Calculated properties

With r2SCAN+U, with independent particles, we obtain for CaNi₂PdO₆ (#65) a film's extinction coefficient k at 365 nm of 1.66 and a film's refractive index n at 365 nm of 2.28.

With r2SCAN, with independent particles, we obtain for Zr₄Ru₇As₆ (#229) a film's extinction coefficient k at 365 nm of 3.30 and a film's refractive index n at 365 nm of 3.37.

Calculations on RuOsGa2Al2 (P4/mmm) with r2SCAN, with independent particles yield a film's extinction coefficient k at 365 nm of 2.54 and a film's refractive index n at 365 nm of 4.43.

Calculations on Sr₂AuSi₃ (#69) with r2SCAN, with independent particles yield a film's extinction coefficient k at 365 nm of 2.26 and a film's refractive index n at 365 nm of 2.91.

With r2SCAN, with independent particles, we obtain for VRe₂B (#63) a film's extinction coefficient k at 365 nm of 3.32 and a film's refractive index n at 365 nm of 3.61.

With r2SCAN with the gap of HSE06, with independent particles, we obtain for Ca₃Mg₂Al₄Si₄P₂ (#12) a film's extinction coefficient k at 365 nm of 2.48 and a film's refractive index n at 365 nm of 4.01.

With r2SCAN with the gap of HSE06, with independent particles, we obtain for HfTiO₄ (#4) a film's extinction coefficient k at 365 nm of 0.00 and a film's refractive index n at 365 nm of 2.49.

Calculations on InSn3As (Pmn21) with r2SCAN, with independent particles yield a film's extinction coefficient k at 365 nm of 2.63 and a film's refractive index n at 365 nm of 3.67.

Calculations on Sc₂GeSe (#166) with r2SCAN, with independent particles yield a film's extinction coefficient k at 365 nm of 1.91 and a film's refractive index n at 365 nm of 2.54.

Calculations on MgV₆O₁₅ (#8) with r2SCAN, with independent particles yield a film's extinction coefficient k at 365 nm of 0.53 and a film's refractive index n at 365 nm of 2.76.

Calculations on Mo₃N₂ (#166) with r2SCAN, with independent particles yield a film's extinction coefficient k at 365 nm of 2.98 and a film's refractive index n at 365 nm of 3.49.

Calculations on Y3Zn2Al2Si4 (P63/mmc) with r2SCAN, with independent particles yield a film's extinction coefficient k at 365 nm of 2.65 and a film's refractive index n at 365 nm of 2.97.